DFT results

According to transition-state theory on rev-vdW-DF2//r2SCAN+rVV10, the reaction O-H* + ZrCl4 → O-ZrCl3* + HCl at a full inhibitor layer of (dimethylamino)trimethylsilane (bound by SiMe3(NMe2) + H* → SiC3H9* + C2H7N; 2.8 per nm²), less one molecule per cell, on amorphous SiO2 with 4.1 OH per nm² (1.45 nm² cell, gas at 10 Pa) (remark: not checked against measurements; one patch of a glass that a learned potential made; the slab has a lower form; with estimated vibrations) has an activation energy of the reaction from the adsorbed state, from the local Arrhenius slope at 250 °C of 0.59 eV, a log10 of the first-order rate constant for reaction of the adsorbed species, in s⁻¹, at 250 °C of 7.4, a log10 of the reverse rate constant in s⁻¹ at 250 °C of 11.0, an Arrhenius desorption energy E_des of the gaseous product, T = 250 °C of 0.33 eV, a log10 of the desorption rate constant of the gaseous product in s⁻¹ at 250 °C of 12.4 and a log10 of the reaction probability per impingement at T = 250 °C of -3.0.